hydroxylated rutile SnO$_2$(110), with 4.7 terminal OH and 4.7 bridging OH per nm², reaction O-H* + MoCl5 → O-MoCl4* + HCl, A = 1.29 nm² per cell; optB88-vdW//r2SCAN+rVV10 (remark: not checked against measurements; other bonds change too; sensitive to the slab's thickness); reaction energy (from the separated reactants to the adsorbed products) -1.30 eV; reaction energy (from the separated reactants to the separated products) -0.95 eV; desorption energy of the gaseous product 0.35 eV
β-Si$_3$N$_4$(0001) functionalized with Si-H (6.0 nm⁻²) and NH (6.0 nm⁻²), reaction N-H* + HfCp(NMe2)3 → N-Hf(C5H5)(NMe2)2* + HNMe2 (HfCp(NMe2)3 = (cyclopentadienyl)tris(dimethylamido)hafnium), A = 1.50 nm² per cell; rev-vdW-DF2//r2SCAN+rVV10 (remark: not checked against measurements); reaction energy (from the separated reactants to the separated products) 0.21 eV